DFT results

We ran DFT-LDA on the (001) surface of CaMoO4 in I41/a (13.8 Å film) and found that its surface energy σ is 0.65 J/m^2.
We ran SevenNet-0 (machine-learned potential) on AlAs₂In₂Sb(010) surface in Imm2, no. 44 (6.5 Å thick) and found that its surface energy σ is 0.42 J/m^2.
When the (110) surface of silver selenide (AgSe) in F4̄3m, no. 216 (10.3 Å thick) is calculated with PET-MAD-S 1.6 (machine-learned potential), the surface energy σ is 0.33 J/m^2.
When the (100) surface of VCo3 in I4/mmm (6.9 Å film) is calculated with PET-OMat-S (machine-learned potential), the surface energy σ is 2.85 J/m^2.
We ran EAM (force field) on the (0001) surface of MoFe₃ intermetallic in P6₃/mmc, no. 194 (8.1 Å thick) and found that its surface energy σ is 1.42 J/m^2.
We ran DFT-LDA on the (100) surface of magnesium metasilicate (MgSiO₃) in C2/m, no. 12 (20.7 Å thick) (remark: doubtful: it includes the strain energy of another functional's geometry) and found that its surface energy σ is 1.47 J/m^2.
We ran DFT (r2SCAN) on the (010) surface of copper aluminum indium oxide (Cu₃AlIn₂O₆) in C2/m, no. 12 (14.2 Å thick) (remark: doubtful: it includes the strain energy of another functional's geometry) and found that its surface energy σ is 1.22 J/m^2.
When the (100) surface of hafnium vanadium oxide (HfVO₄) in P2₁, no. 4 (14.4 Å thick) is calculated with PET-OMat-S (machine-learned potential), the surface energy σ is 1.20 J/m^2.
When NiAs-type chromium monoantimonide(101̄0) surface (13.9 Å thick) is calculated with DFT (PBE), the surface energy σ is 0.91 J/m^2.
We ran DFT (r2SCAN) on the (11-20) surface of Al2O3 in R3m (6.0 Å film) and found that its surface energy σ is 1.31 J/m^2. When Al2O3 (phase not stated) is measured, the mean surface energy is 0.905 J/m² (face).
We ran r²SCAN+rVV10 on the (112̄0) surface of indium copper antimonide (InCu₂Sb) in P6̄m2, no. 187 (12.6 Å thick) and found that its surface energy σ is 1.08 J/m^2.
We ran PBEsol+D3(BJ) on AsGa₂N(112̄0) surface in P3m1, no. 156 (7.1 Å thick) (remark: doubtful: it includes the strain energy of another functional's geometry) and found that its surface energy σ is 0.52 J/m^2.